Calculated properties

According to r2SCAN+U, MgCo2O4 (Fd-3m) has a bulk modulus of 214 GPa. According to r2SCAN+rVV10, B2 C2 La1 (P4/mbm, no. 127) has a bulk modulus of 172 GPa. According to r2SCAN+U, FeO(OH) (Pmn21) has a bulk modulus of 155 GPa. Experimentally, FeO(OH) (phase not stated) has a bulk modulus of 111 GPa. At the DFT (r2SCAN) level, Sb1 Ti2 V1 (Ama2, no. 40) shows a bulk modulus of 118 GPa. At the DFT (r2SCAN) level, B4 Lu1 V1 (Cmmm, no. 65) shows a bulk modulus of 221 GPa. At the DFT (r2SCAN) level, Ag3 Pd5 Sn2 (I4/m, no. 87) shows a bulk modulus of 136 GPa. At the DFT (r2SCAN) level, Co3 Gd1 Si2 (P6/mmm, no. 191) shows a bulk modulus of 179 GPa. At the DFT (r2SCAN) level, Ti2Cd4O (P-3m1) shows a bulk modulus of 93 GPa. According to DFT (PBE), Al3 Pt5 (Pbam, no. 55) has a bulk modulus of 200 GPa. At the DFT (r2SCAN) level, Be1 Ni1 V1 (Pnma, no. 62) shows a bulk modulus of 196 GPa. According to DFT (r2SCAN), Li2 O2 Pd1 (I4/mmm, no. 139) has a bulk modulus of 91 GPa. According to DFT (r2SCAN), As1 La2 Te1 (R3̄m, no. 166) (no spin) has a bulk modulus of 63 GPa.